transition-state theory on rev-vdW-DF2//r2SCAN+rVV10 (no better than guessing on published processes) run on bare TiN(100) versus amorphous SiO2 with 4.1 OH per nm², initial uptake of RuO4 after the inhibitor trichloro(propyl)silane (100 Pa; a full layer wherever it stays), precursor at 10 Pa (remark: this method missed its lab check on sticking probabilities; first steps on ideal surfaces, not a film's selectivity; one patch of a glass that a learned potential made; the limits are for a further step that takes 1 s or no time; the slab has a lower form; this approach missed its lab check on selectivity; uptake on TiN(100) may be too high) finished: lower limit of log10 of the uptake rate on TiN(100) over that on SiO2 (150 °C) = 12.2, lower limit of log10 of the uptake rate on TiN(100) over that on SiO2 (250 °C) = 10.7, lower limit of log10 of the uptake rate on TiN(100) over that on SiO2 (350 °C) = 9.6, upper limit of log10 of the uptake rate on TiN(100) over that on SiO2 (150 °C) = 24.7, upper limit of log10 of the uptake rate on TiN(100) over that on SiO2 (250 °C) = 23.1, upper limit of log10 of the uptake rate on TiN(100) over that on SiO2 (350 °C) = 21.9